## PtRu2Ta (P4/mmm), neutral Ta_Ru, 32-atom cell, from the pure elements
PBEsol results
formation energy: 0.18 eV

## Ag5Al7Y (C2), neutral Vac_Al (next to 4 Ag and 6 Al), 26-atom cell, from the pure elements
OFR2 results
remark: doubtful: it includes the strain energy of another functional's geometry
formation energy: 0.59 eV